Simulation summary

## SrIrSi (space group P4/nmm), (100)-oriented surface, 12.2 Å film
r2SCAN results
surface energy: 1.19 J m⁻²

## Au₃Ag₂In (space group Pmmn), (100)-oriented surface, 9.6 Å film
PET-MAD-S 1.6 (machine-learned potential) results
surface energy: 0.76 J m⁻²

## CaRh₂GaGe (space group P4/nmm), (100)-oriented surface, 8.3 Å film
vdW-DF results
remark: doubtful: it includes the strain energy of another functional's geometry
surface energy: 1.16 J m⁻²

## In₄SnTe₅ (space group I4/mmm), (110)-oriented surface, 12.4 Å film
r2SCAN results
surface energy: 0.19 J m⁻²

## Pt4In (space group Imma), (001) surface, 6.9 Å film
r2SCAN results
surface energy: 1.70 J m⁻²

## CaMgGe (space group Pnma), (001) surface, 8.3 Å film
LDA results
remark: doubtful: it includes the strain energy of another functional's geometry
surface energy: 0.93 J m⁻²

## Y₂LuScO₆ (space group P2₁/c), (010)-oriented surface, 10.9 Å film
HSE03 results
remark: doubtful: it includes the strain energy of another functional's geometry
surface energy: 1.39 J m⁻²

## CaPd₂InGa (space group P4/nmm), (100)-oriented surface, 8.7 Å film
HSE06 results
remark: doubtful: it includes the strain energy of another functional's geometry
surface energy: 0.92 J m⁻²

## BaMgO₂ (space group P4/nmm), (100)-oriented surface, 7.8 Å film
r2SCAN results
surface energy: 0.97 J m⁻²

## RbNaCdO₂ (space group C2/c), (001)-oriented surface, 7.2 Å film
HSE06 results
surface energy: 0.46 J m⁻²

## MgZrRhIn (space group F4̄3m), (110)-oriented surface, 11.6 Å film
r2SCAN results
surface energy: 1.50 J m⁻²

## Sr2Cu2ZnO2Se2 (space group I4/mmm), (100) surface, 8.1 Å film
PBEsol results
surface energy: 0.81 J m⁻²

## FeIn₂S₄ (iron indium sulfide) (space group I4̄2m), (101)-oriented surface, 14.8 Å film
PBEsol results
surface energy: 0.52 J m⁻²

## W3MoCr2 (space group P4/mmm), (110) surface, 4.3 Å film
PET-OMat-S (machine-learned potential) results
surface energy: 2.91 J m⁻²

## Ta₄Mo₃ (space group R3m), (112̄0)-oriented surface, 4.5 Å film
r2SCAN results
surface energy: 2.81 J m⁻²

## Cr2Pd2C (space group R-3m), (10-11) surface, 7.2 Å film
r2SCAN results
remark: doubtful: the reference from which the result counts may be unsound
surface energy: 1.39 J m⁻²

## PtNi2 (space group C2/m), (010) surface, 7.3 Å film
PBEsol results
surface energy: 2.47 J m⁻²

## ordered Mg₀.₂Hg₀.₈Se₀.₂Te₀.₈ (space group Imm2), (100)-oriented surface, 9.1 Å film
rSCAN results
remark: doubtful: it includes the strain energy of another functional's geometry
surface energy: 0.17 J m⁻²

## SrMg₄ (space group I4/m), (001)-oriented surface, 10.6 Å film
vdW-DF-cx results
remark: doubtful: it includes the strain energy of another functional's geometry
surface energy: 0.79 J m⁻²

## PdTe₅ (space group P2/m), (100)-oriented surface, 10.2 Å film
HSE06 results
remark: doubtful: it includes the strain energy of another functional's geometry
surface energy: 0.26 J m⁻²

## ordered Hf₀.₅Zr₁.₅Pd (space group P4mm), (110)-oriented surface, 9.3 Å film
r2SCAN+rVV10 results
remark: doubtful: it includes the strain energy of another functional's geometry
surface energy: 2.07 J m⁻²

## Ti₂MoC₃ (space group Pnma), (001)-oriented surface, 9.1 Å film
PBEsol results
surface energy: 3.50 J m⁻²

## SrGeOSe₂ (space group P2₁2₁2₁), (100)-oriented surface, 9.3 Å film
HISS results
remark: doubtful: it includes the strain energy of another functional's geometry
surface energy: 0.58 J m⁻²

## 15R-zinc sulfide (space group R3m), (112̄0)-oriented surface, 7.6 Å film
LDA results
remark: doubtful: it includes the strain energy of another functional's geometry
surface energy: 0.62 J m⁻²